First-principles data

transition-state theory on optB88-vdW//r2SCAN+rVV10 gives pentakis(dimethylamido)tantalum adsorbed on a full inhibitor layer of butanethiol (bound by BuSH → C4H9S* + ½ H2; 6.1 per nm²) on bare W(110) (1.48 nm² cell) (remark: not checked against measurements; with estimated vibrations) a log10 of the molecular desorption rate constant in s⁻¹ at 150 °C of 12.1.
transition-state theory on ωB97M-V//r2SCAN+rVV10 predicts that trichloro(cyclopentadienyl)hafnium adsorbed on a full inhibitor layer of acetylacetone (enol) (bound by Hacac + OH* → C5H7O2* + H2O; 3.3 per nm²), less one molecule per cell, on amorphous HfO2 with 6.7 OH/nm² (1.19 nm² of surface per supercell) (remark: not checked against measurements; one patch of a glass that a learned potential made; with estimated vibrations) has a log10 of the molecular desorption rate constant in s⁻¹ at 150 °C of 12.1.
transition-state theory on optB88-vdW//r2SCAN+rVV10 gives bis(ethylcyclopentadienyl)ruthenium adsorbed on a full inhibitor layer of ethanethiol (bound by EtSH → C2H5S* + ½ H2; 5.0 per nm²) on bare TiN(100) (1.78 nm² cell) (remark: not checked against measurements; with estimated vibrations) a log10 of the molecular desorption rate constant in s⁻¹ at 150 °C of 10.1, a log10 of the molecular desorption rate constant in s⁻¹ at 250 °C of 11.7 and a log10 of the molecular desorption rate constant in s⁻¹ at 350 °C of 12.7.
transition-state theory on ωB97M-V//r2SCAN+rVV10 predicts that HfCl4 adsorbed on a full inhibitor layer of bis(dimethylamino)dimethylsilane (bound by SiMe2(NMe2)2 + H* → SiC4H12N* + C2H7N; 2.1 per nm²) on amorphous SiO2 with 4.1 OH/nm² (1.45 nm² of surface per supercell) (remark: not checked against measurements; one patch of a glass that a learned potential made; the slab has a lower form; with estimated vibrations) has a log10 of the molecular desorption rate constant in s⁻¹ at 150 °C of 1.6.
transition-state theory on rev-vdW-DF2//r2SCAN+rVV10 gives bis(ethylcyclopentadienyl)ruthenium adsorbed on Cl/NH-terminated β-Si3N4(0001) (6.0 Cl nm⁻², 6.0 NH nm⁻²) (1.50 nm² of surface per supercell) (remark: not checked against measurements) a log10 of the molecular desorption rate constant in s⁻¹ at 150 °C of 12.1.
transition-state theory on rev-vdW-DF2//r2SCAN+rVV10 gives tetrakis(dimethylamido)hafnium adsorbed on a full inhibitor layer of (dimethylamino)trimethylsilane (bound by SiMe3(NMe2) → SiC3H9* + C2H6N*; 1.1 per nm²) on Mo(110), with half a layer of O in threefold hollows (2×1) (1.82 nm² cell) (remark: not checked against measurements; it binds more strongly between the inhibitors; rates may be too high at low temperature; with estimated vibrations) a log10 of the molecular desorption rate constant in s⁻¹ at 150 °C of 11.7.
transition-state theory on r2SCAN+rVV10 predicts that dicarbonyl(cyclopentadienyl)cobalt adsorbed on a full inhibitor layer of butanethiol (bound by BuSH → C4H9S* + ½ H2; 6.1 per nm²), less one molecule per cell, on bare Cu(111) surface (1.48 nm² of surface per supercell) (remark: not checked against measurements; with estimated vibrations) has a log10 of the molecular desorption rate constant in s⁻¹ at 150 °C of 12.6.
transition-state theory on rev-vdW-DF2//r2SCAN+rVV10 predicts that H2 adsorbed on AlN(0001), with NH2 on three in four of the top Al atoms and NH3 on the rest, carrying the product of N-H* + MoCp2H2 → N-MoH2(C5H5)* + CpH (1.00 nm² of surface per supercell) (remark: not checked against measurements; the polar slab has an unscreened field; the precursor's own reaction is doubtful) has a log10 of the molecular desorption rate constant in s⁻¹ at 350 °C of 13.0 and a log10 of the molecular desorption rate constant in s⁻¹ at 450 °C of 13.0.
transition-state theory on r2SCAN+rVV10 gives tetrakis(dimethylamido)hafnium adsorbed on a full inhibitor layer of butyltrihydroxysilane (bound by Si(nBu)(OH)3 → SiC4H11O3* + ½ H2; 5.1 per nm²) on bare Ru(0001) surface (1.57 nm² of surface per supercell) (remark: not checked against measurements; with estimated vibrations) a log10 of the molecular desorption rate constant in s⁻¹ at 150 °C of 12.4.
transition-state theory on optB88-vdW//r2SCAN+rVV10 gives (cyclopentadienyl)tris(dimethylamido)hafnium adsorbed on H-terminated Si(110) (one H per top-layer Si atom) (1.25 nm² of surface per supercell) (remark: not checked against measurements) a log10 of the molecular desorption rate constant in s⁻¹ at 150 °C of 10.4 and a log10 of the molecular desorption rate constant in s⁻¹ at 250 °C of 12.1.